First-principles data

Task: estimate the HSE result for an O vacancy near the interface of Al2O3 on GaN(0001) (1.1 Å into the amorphous Al2O3 from interface 2, the N face, (000-1), of GaN against Al2O3) (remark: one site in one model; a nearby site is lower; a lower state of another sort isn't counted; a lower structure may be missing; this method missed its lab check).
Answer: +2/+1 trap level above the GaN valence band edge 1.23 eV

Task: estimate the HISS result for the F-decorated V_N near the interface between Si3N4 and the polar GaN surfaces (interface 1 between GaN (Ga face, (0001)) and amorphous Si3N4, 5.1 Å into the Si3N4) (remark: one site in one model; one charge is only metastable; the same calculation in HSE06 missed its lab check).
Answer: +2/+1 trap level above the GaN valence band edge 4.32 eV

Q: What does TASK give for an H interstitial defect near the SiO2–GaN(1-100) interface (depth of 0.1 Å in amorphous SiO2 from interface 1, 1 N neighbor(s) in charge state +1, 1 N neighbor(s) in charge state -1) (remark: one site in one model; the H stays a proton, with its electrons on the stack's own atoms; the same calculation in HSE06 missed its lab check)?
A: The 0/-1 trap level above the GaN valence band edge is 2.57 eV.